{"formula": "(101)-oriented alpha-cristobalite SiO2 with 4.9 Q3 Si-OH surface sites per nm²", "case": "band of the bend of OH bonded to Si (mixed with the bend of OH bonded to Hf and Si; one mode per cell) at the reacting site after the step Hf-O-H* + Ti(OMe)4 → Hf-O-Ti(OMe)3* + MeOH (earlier: HfCl4 binds at O-H and loses Cl as HCl, then H2O replaces the grafted group's Cl with OH, releasing HCl (three times)), 1.6 nm² cell", "xc": "r²SCAN+rVV10", "remark": "not checked against measurements; the product may have lower forms", "IR intensity per cell from the dynamic dipole normal to the surface [km/mol]": 130}
{"formula": "Ga_i point defect near the interface of a-Al2O3 on a-InGa3Zn2O8", "case": "1.8 Å into the amorphous InGa3Zn2O8 from interface 1, bonded to 4 O at charge +3, bonded to 3 O + 1 Zn at charge +1, Fermi level at the VBM of amorphous InGa3Zn2O8, against α-Ga", "xc": "HSE06", "remark": "one site in one model; not converged with the cell's size; a hybrid's energy for a metal is a doubtful reference; not checked against measurements", "formation energy for a defect charge of +2 [eV]": -4.83}
{"formula": "gold adatom on platinum (100)", "xc": "transition-state theory on RPBE with r²SCAN+rVV10's prefactor", "remark": "the same calculation in r2SCAN+rVV10 missed its lab check on barriers", "single-path hopping rate in the most favorable direction at 25 °C [s⁻¹]": 5100, "single-path hopping rate in the most favorable direction at 100 °C [s⁻¹]": 270000, "single-path hopping rate in the most favorable direction at 250 °C [s⁻¹]": 2.5e+07, "single-path hopping rate in the most favorable direction at 400 °C [s⁻¹]": 3.1e+08}
{"formula": "β-gallium(III) oxide", "sg": "C2/m", "case": "Fe–Zn defect pair (Fe_Ga–Zn_Ga), charge 0, spin 2, on the Ga site with 4 O at a mean 1.84 Å and the Ga site with 6 O at a mean 2.00 Å, about C1 symmetry", "xc": "HSE06", "total net spin on iron atoms [electrons]": 3.60, "total net spin on gallium atoms [electrons]": 0.03, "total net spin on oxygen atoms [electrons]": 0.36, "total net spin on zinc atoms [electrons]": 0.00}
{"formula": "an α-In2Se3-type monolayer of Al2Te3", "case": "in a form that is polar, but stacked as AbBaC, on the polar form's lattice", "xc": "r2SCAN", "remark": "not checked against measurements", "ΔE_tot w.r.t. the polar polymorph [meV per 5-atom cell]": 2.33}
{"formula": "β-Si3N4(0001) with NH2 at 6.0 × 10¹⁴ cm⁻² and NH at 6.0 × 10¹⁴ cm⁻²", "case": "reaction N-Ta(NtBu)(NEt2)2* + N2H4 → N-Ta(NtBu)(NEt2)(NHNH2)* + HNEt2 (co-reactant's ligand exchange; following N-H* + Ta(NtBu)(NEt2)3 → N-Ta(NtBu)(NEt2)2* + HNEt2; the grafted Ta is bonded to one NH of the surface), 1.50 nm² cell", "xc": "rev-vdW-DF2//r²SCAN+rVV10", "remark": "not checked against measurements", "reactant E_ad (negative for exothermic adsorption) [eV]": -0.48, "energy of the separated products relative to the separated reactants [eV]": -0.31, "ΔE (separated reactants → adsorbed products, before desorption) [eV]": 0.03}
{"formula": "reaction AlCpI* → Al(Cp)* + I* on Al/Cu-terminated θ-CuAl2(101)", "xc": "rev-vdW-DF2", "transition-state Al–I bond length for the bond being broken [angstrom]": 2.96, "transition-state imaginary-mode wavenumber with immobile slab atoms, sign dropped [cm⁻¹]": 49, "transition-state net Bader charge of the adsorbate [e]": 0.06, "ZPE(TS) − ZPE(reactant state) [eV]": 0.01}
{"formula": "hexagonal La2O3", "sg": "P-3m1", "case": "Ni on La's site, net spin 3 μB at charge 0 and 2 μB at charge -1", "xc": "HSE06", "remark": "the carrier changes its orbital on the way; the host also self-traps holes; such barriers missed their lab check, and real ones can be far lower", "Marcus barrier for valence-band hole capture by the -1 charge state [eV]": 0.02}
{"formula": "La_Ta in a-Ni50Ta50", "case": "mean over sites", "xc": "r2SCAN", "remark": "not checked against measurements; a learned potential made the glass; only 2 sites gave a value", "site-substitution energy against elemental bulk La and Ta [eV]": 2.70}
{"formula": "adsorbate-free Ge(100) with tilted dimers in a p(2×2) arrangement", "case": "band of the Ge-O stretch of O bonded to Ge and Mo (one mode per cell) at the reacting site before the step MoO2Cl* → MoO2* + Cl* (earlier: MoO2Cl2 dissociates at its bond to Cl), 1.3 nm² cell", "xc": "r²SCAN+rVV10", "remark": "not checked against measurements", "IR intensity per cell from the dynamic dipole normal to the surface [km/mol]": 6.0}
{"formula": "an interstitial O2 molecule in amorphous In-Ga-Zn oxide (In:Ga:Zn = 1:3:2)", "xc": "HISS", "remark": "a learned potential made the glass; not checked against measurements; it may sooner change its charge at most sites; a lower hop is often missed; one hop doesn't show how mobile it is; the sites that gave a value needn't be typical", "std. dev. among sites neighboring voids of the lowest single-hop E_a for O2 migration (charge 0) [eV]": 1.29}
{"formula": "gas-phase Rh(Me-amd)(CO)2 + Br -> Rh(CH3NC(CH2)NCH3)(CO)2 + HBr", "case": "Me-amd: N,N'-dimethylacetamidinate", "xc": "ωB97X-D3(BJ)", "Hirshfeld atomic charge of rhodium in product 1 [e]": 0.22, "d(Br–H) of the new bond in the second product [angstrom]": 1.42, "Mayer bond order (MBO) of the newly formed Br–H bond in the second product": 0.99, "Hirshfeld charge of the bromine atom in the second product [e]": -0.10}